Within ωB97M-V//r²SCAN+rVV10, the reaction O-H* + ZrCp(NMe2)3 → O-Zr(C5H5)(NMe2)2* + HNMe2 (first ligand exchange) on α-cristobalite SiO2(101) with 4.9 single silanols per nm² (1.63 nm² cell) (remark: not checked against measurements) is found to have an adsorption energy before reaction (negative if bound) of -1.11 eV, a reaction energy (from the separated reactants to the separated products) of -1.62 eV, a reaction energy (from the separated reactants to the separated products, at the best site found) of -1.87 eV, a reaction energy (from the separated reactants to the adsorbed products, before desorption) of -1.60 eV and a desorption energy of the gaseous product of -0.02 eV.
Within RPBE//r²SCAN+rVV10, the reaction SiHCl3(g) → SiHCl2* + Cl* (dissociative adsorption; the two halves go to the two atoms of one dimer) at whichever two nearby dimer atoms give the lowest path (bare Si and bare Si) on clean silicon (001) 2×1 surface under an equibiaxial in-plane strain of +1.5% (2.44 nm² cell) (remark: not checked against measurements) is found to have an adsorption energy before reaction (negative if bound) of 0.14 eV and a reaction energy (from the separated reactants to the product) of -1.58 eV.
The reaction B2H6(g) → BH3* + BH3(g) (dissociative adsorption) at the two atoms of one dimer (bare Ge and bare Ge) on otherwise hydrogen-covered silicon (001)-(2×1) surface (2.36 nm² cell) was studied in ωB97M-V//r²SCAN+rVV10 (remark: not checked against measurements), where its adsorption energy before reaction (negative if bound) equals -0.43 eV and its reaction energy (from the separated reactants to the separated products) equals 0.37 eV.